compound, case, method, remark, Mo 3d5/2 chemical shift referenced to the molybdenum atom bonded to 6 F in the free MoF6 molecule [eV]
clean (001)-oriented monoclinic HfO2 surface, "Mo atom (bonded to 6 F, and to O of the surface) of intact adsorbed MoF6, 0.95 nm⁻² coverage", HSE06 ΔSCF on r2SCAN+rVV10 geometries, "not checked against measurements; the surface is metastable, as it has a lower form; partly dissociated, with a bond stretched by over 18%; at best metastable, as a reacted form is lower; a bond of the surface opens; less sure, as electrons probably drifted into a level that the hole pulls down; less sure for a transition metal in a compound", -3.47